Calculated properties

We ran ωB97M-V//ωB97X-D3(BJ) on loss of CO from gas-phase Ru(CO)4(PF3)⁺ to form Ru(CO)3(PF3)⁺ (remark: not checked against measurements; far from the other functionals) and found that its D(0 K) is 1.19 eV. When the step in which adsorbed CH3CCCCH and adsorbed O react to give adsorbed CH2CCCCH and adsorbed OH on Mo(110) is calculated with RPBE//rev-vdW-DF2 (remark: not checked against measurements), the reaction energy E_rxn, non-interacting separate adsorbates is 1.25 eV.